First-principles data

amorphous InGaZnO4, O atom (bonded to 2 In and 1 Zn; 3.45 Å from the defect) at an O vacancy holding one H (charge +1; as H on metal; the missing O was bonded to 1 In, 2 Ga and 1 Zn; nearest metals Ga at 1.8 Å, Zn at 2.1 Å, In at 2.3 Å, Ga at 2.3 Å and Ga at 3.4 Å); r2SCAN (remark: such values missed their lab check; a learned potential made the glass); C_Q (e²qQ/h) of ¹⁷O: 4.79 MHz; EFG asymmetry parameter η: 0.73
a-In-Ga-O (cation ratio In:Ga = 1:2), O atom (bonded to 2 In and 1 Ga at 1.80 to 2.15 Å), defect-free, melt-quenched sample 1; HSE06 on r2SCAN geometries (remark: such values missed their lab check; a learned potential made the glass); C_Q (e²qQ/h) of ¹⁷O: 4.88 MHz
amorphous In-Ga-Zn-O (In:Ga:Zn = 1:3:2), O atom (bonded to 2 Ga and 1 Zn at 1.88 to 1.93 Å), defect-free, melt-quenched sample 1; HSE06 on r2SCAN geometries (remark: such values missed their lab check; a learned potential made the glass); C_Q (e²qQ/h) of ¹⁷O: 6.14 MHz
a-Ga-Zn-O (cation ratio Ga:Zn = 5:1), O atom (bonded to 3 Ga; 3.38 Å from the defect) at an O vacancy (charge +2; the missing O was bonded to 2 Ga and 1 Zn; nearest metals Ga at 2.0 Å, Zn at 2.4 Å, Ga at 2.9 Å, Ga at 3.0 Å and Ga at 3.1 Å); HSE06 on r2SCAN geometries (remark: such values missed their lab check; a learned potential made the glass; includes a lasting rearrangement of the glass); C_Q (e²qQ/h) of ¹⁷O: 5.63 MHz
amorphous In-Ga-Zn-O (In:Ga:Zn = 2:1:1), O atom (bonded to 2 In and 2 Zn; 2.64 Å from the defect) at an O vacancy holding one H (charge +1; as H on metal; the missing O was bonded to 2 In, 1 Ga and 1 Zn; nearest metals In at 2.1 Å, Zn at 2.2 Å, In at 2.2 Å, Ga at 2.5 Å and Zn at 3.0 Å); LAK on r2SCAN geometries (remark: such values missed their lab check; a learned potential made the glass); C_Q (e²qQ/h) of ¹⁷O: -1.26 MHz
amorphous In-Ga-Zn-O (In:Ga:Zn = 3:2:1), O atom (neighbours Ga at 1.87 Å (which has 3 O), In at 2.06 Å (6 O), In at 2.11 Å (6 O); 3.18 Å from the defect) at an O vacancy holding one H (charge -1; as H on metal; the missing O was bonded to 3 In and 1 Ga; nearest metals Ga at 1.6 Å, In at 1.7 Å, In at 2.3 Å, In at 2.5 Å and Ga at 3.7 Å); r2SCAN (remark: such values missed their lab check; a learned potential made the glass; it may ionize in a larger cell; metals trap two of the electrons, and in HSE06 such forms are almost never as stable as charge +1); C_Q (e²qQ/h) of ¹⁷O: 4.62 MHz; EFG asymmetry parameter η: 0.22
amorphous In-Ga-Zn oxide (In:Ga:Zn = 1:1:4), O atom (bonded to 1 Ga and 3 Zn; to 1 In, 1 Ga and 2 Zn without the defect; 3.07 Å from the defect) at interstitial H (charge -1; as a hydroxyl; nearest metals Zn at 2.2 Å, Zn at 2.3 Å, In at 2.5 Å, Zn at 2.7 Å and Zn at 2.9 Å); LAK on r2SCAN geometries (remark: such values missed their lab check; a learned potential made the glass; metals trap two of the electrons, and in HSE06 such forms are almost never as stable as charge +1; includes a lasting rearrangement of the glass; the sign means little, as η is near 1); C_Q (e²qQ/h) of ¹⁷O: -2.68 MHz
a-In-Zn-O (cation ratio In:Zn = 1:1), O atom (bonded to 4 In; 3.42 Å from the defect) at interstitial H (charge -1; as a hydroxyl; nearest metals Zn at 2.7 Å, In at 2.7 Å, In at 2.8 Å, Zn at 2.8 Å and In at 3.0 Å); HSE06 on r2SCAN geometries (remark: such values missed their lab check; a learned potential made the glass; it may ionize in a larger cell; metals trap two of the electrons, and in HSE06 such forms are almost never as stable as charge +1; includes a lasting rearrangement of the glass); C_Q (e²qQ/h) of ¹⁷O: 1.50 MHz